Calculated properties

At the r²SCAN+rVV10 level, Sc₄I₃Cl₃ (space group Cm) shows a ΔHf of -1.59 eV/atom.

In experiments on Li2B4O7 (I41cd), the formation enthalpy is -803.6 kcal/mol (polycrystal, 298 K, solution calorimetry). At the DFT (r2SCAN) level, Li2B4O7 (space group Imm2) shows a ΔHf of -2.52 eV/atom.

At the r²SCAN+D4 level, CdAlCl4 (space group R-3) shows a ΔHf of -1.57 eV/atom.

According to r²SCAN+rVV10, RbCoGe2O6 (space group C2/c) has a ΔHf of -1.69 eV/atom.

At the r²SCAN+rVV10 level, Cu(OCN)2 (space group C2/m) shows a ΔHf of -0.40 eV/atom.

At the r²SCAN+rVV10 level, TlCaCl₃ (thallium calcium chloride) (space group Cmcm) shows a ΔHf of -2.19 eV/atom.

According to DFT-PBE, Ti₉N (titanium nitride) (space group C2/m) has a ΔHf of -0.37 eV/atom.

At the DFT (r2SCAN) level, Ce₂Mn₉Al₈ intermetallic (space group R3̄m) shows a ΔHf of -0.29 eV/atom.

At the DFT (r2SCAN) level, AgScSe₂ (silver scandium selenide) (space group R3̄m) shows a ΔHf of -1.27 eV/atom.

According to DFT (r2SCAN), NaGeSbO₅ (space group C2/c) has a ΔHf of -1.82 eV/atom.

According to HSEsol, LiGaGeS₄ (space group I4̄) has a ΔHf of -0.83 eV/atom.

At the r²SCAN+D4 level, C₂N₂S₄ (space group C2) shows a ΔHf of 0.42 eV/atom.

According to r²SCAN+U, PbFe₂F₆ (lead iron fluoride) (space group Fddd) has a ΔHf of -2.50 eV/atom.

According to DFT-PBE, KBa₃CuO₄ (potassium barium copper oxide) (space group I4mm) has a ΔHf of -2.00 eV/atom.

At the DFT (r2SCAN) level, Lu2CdTiO6 (space group Pm) shows a ΔHf of -3.15 eV/atom.

According to DFT (r2SCAN), Fe₃Pd₂Pt intermetallic (space group Pmmm) has a ΔHf of -0.15 eV/atom.

According to DFT (r2SCAN), Fe4Rh3Pd (space group Im-3m) has a ΔHf of -0.17 eV/atom.

According to DFT (r2SCAN), Y5Pt3 (space group P63/mcm) has a ΔHf of -1.05 eV/atom.

According to r²SCAN+U+rVV10, NaMnSi₂O₆ (space group C2/c) has a ΔHf of -2.72 eV/atom.

According to DFT (r2SCAN), LaRh₄Ge (lanthanum rhodium germanide) (space group P6̄m2) has a ΔHf of -0.55 eV/atom.

According to DFT (r2SCAN), LiMnAs (lithium manganese arsenide) (space group P4₂/mmc) has a ΔHf of -0.65 eV/atom.

According to DFT (r2SCAN), Li2Mn5Ga3Al2 (space group P4/mmm) has a ΔHf of -0.23 eV/atom.

According to DFT-PBE, CaAu intermetallic (space group Pnma) has a ΔHf of -0.82 eV/atom.

At the r²SCAN+D3 level, LiCl·6H₂O (space group C2) shows a ΔHf of -1.15 eV/atom.

According to DFT (r2SCAN), CaCu2O2 (space group I41/amd) has a ΔHf of -1.54 eV/atom.

At the DFT (r2SCAN) level, W₆FeP₂ (tungsten iron phosphide) (space group P4̄m2) shows a ΔHf of -0.13 eV/atom.

In experiments on PbSO3 (Pnma), the formation enthalpy is -657 kJ/mol (298.15 K). At the DFT (r2SCAN) level, PbSO₃ (lead sulphite) (space group Pnma) shows a ΔHf of -1.40 eV/atom.

According to r²SCAN+rVV10, Sr2PbFeO6 (space group P21/c) has a ΔHf of -2.12 eV/atom.

At the DFT (r2SCAN) level, BaAgO2 (space group P4/mmm) shows a ΔHf of -1.52 eV/atom.

At the DFT (r2SCAN) level, Ti₃N₄ (trititanium tetranitride) (space group I4/mmm) shows a ΔHf of -1.48 eV/atom.

At the r²SCAN+U+rVV10 level, Co₂(AsO₄)F (space group I4₁/amd) shows a ΔHf of -1.60 eV/atom.

According to DFT (r2SCAN), NaMnHO (space group Cc) has a ΔHf of -1.06 eV/atom.